| Formula | Symmetry | Case | Method | Remark | Result | expt. |
|---|---|---|---|---|---|---|
| Pt₅NiSi₃ (010) surface | Amm2 | film thickness 16.9 Å | PET-OMat-S (machine-learned potential) | - | E_surf 1.4 J/m² | - |
| Ta3CoW2Mo3 | R3 | - | GGA-PBE | - | net spin moment 0.2 μB per atom | - |
| CoCuAl₂ (100) surface | Pmn2₁ | film thickness 4.1 Å | GGA-PBEsol | - | electron work function 4.6 eV | - |
| Fe₂Pt₂NiPd | P1 | - | GGA-PBE | - | V/N 14 Å³ per atom | - |
| YAuGe | P63mc | (11-20) surface, 4.5 Å film | GGA-PBE | - | mean nearest-neighbour distance 2.776 Å; z_max − z_min of the slab's atomic positions 2.528 Å; shortest nearest-neighbor distance 2.694 Å | - |
| cubic RuTe₂ | - | neutral Ru-site vacancy (V(Ru)), 24-atom supercell | LDA | - | net spin magnetic moment per cell 0.001 μ_B; largest single-site spin moment (m_max) 0.000 μ_B | - |
| Sn2GeSi3N8 | Pm | - | GGA-PBE | - | unit-cell edge length a 8.074 Å; lattice parameter b 3.117 Å; unit-cell edge length c 8.078 Å | - |
| ilmenite-type MgTiO₃ (0001) surface | - | film thickness 18.5 Å | r²SCAN | - | calculated lowest direct bandgap 4.030 eV | bulk MgTiO3 (R-3): band gap 3.7 eV (298 K) |
| ordered In₀.₇₅Ga₀.₂₅Te | P-1 | - | rev-vdW-DF2 | - | DOS near E_F (about ±0.2 eV) 0.428 states/eV per atom | - |
| Ge₅Si | Cm | neutral Ge-site vacancy (V(Ge)) (next to 2 Ge and 2 Si), 30-atom supercell | GGA-PBEsol | - | mean radial displacement of the defect's first coordination shell (positive outward) -0.380 Å; largest displacement of a host atom 0.443 Å | - |
| Zn₃Ta₂O₈ | C2/c | neutral O-site vacancy (V(O)) (site 4 of 4), 26-atom cell, μ_i = μ_i(pure element) | MACE-MPA-0 (machine-learned potential) | - | energy of formation 5.5 eV | - |
| HfSnGe2O8 | P-1 | - | LDA | - | hole eff. mass (directional harmonic avg.) 1.568 m0; ΔE_mix vs. C2/m HfSn₃O₈ and C2/m HfGe₃O₈ 9.338 meV/atom | - |
| ordered HgS₀.₅Se₀.₅ | P6₃mc | - | Stillinger-Weber (force field) | - | V/N 27 Å³ per atom | - |
| HfO2 | Pca21 | neutral O vacancy (4-fold site), 24-atom cell, O-rich | GGA-PBEsol | doubtful | energy of formation 6.4 eV | - |
| Sn₂SiGeO₈ | Cmmm | - | r2SCAN+rVV10 | - | calculated band-gap energy 2.4 eV | - |
| Li2MnO2F | Cc | (010) surface, 13.1 Å film | GGA-PBEsol | - | E_surf 1.2 J/m² | - |